Formula  Symmetry  Functional  Result
ZrMoSi₂  Pmm2  PBEsol  cell volume per atom 16 Å³ per atom
YScCSe  P6₃mc  r2SCAN  ΔHf -1.4 eV atom⁻¹